Simulation summary

r2SCAN+rVV10 run on unsupported (110) thin film of I41/amd anatase TiO2 with a thickness of 12 metal-atom layers, 1 H2O adsorbed on each surface per 25 Å² cell (remark: not checked against measurements) finished: diagonal component of the surface stress tensor along the 5.34 Å cell edge (tension positive) = -0.97 N/m, surface stress perpendicular to the 5.34 Å cell edge (tensile positive) = -0.43 N/m, absolute value of the shear surface stress τxy with x parallel to the 5.34 Å lattice vector = 1.12 N/m